HSE06 ΔSCF on r²SCAN+rVV10 geometries run on α-cristobalite SiO2(101) with 4.9 single silanols per nm², O atom (in F4HOW; bonded to H and W; donating an H bond to O) of the adsorbed product of the step O-WF5* + H2O → O-WF4(OH)* + HF (earlier: WF6 binds at O-H and loses F as HF), coverage 0.61 per nm² (remark: its lab check passed, but had no case like this; the product may have lower forms) finished: O 1s core ionization energy (relative to the vacuum level of the surface with no adsorbate, calibrated using one experimental peak) = 538.43 eV, O 1s relative binding energy (substrate line set to zero) = 0.48 eV